CdPbS2 [P3m1] | PBEsol | a-axis lattice constant: 4.153 Å | length of lattice vector c: 7.747 Å | crystal density: 5.506 g/cc | avg. NN distance r_NN: 2.588 Å
ordered Ge1.5Sn1.5N4 [R-3m] | rSCAN | V/N: 11.6 A^3/atom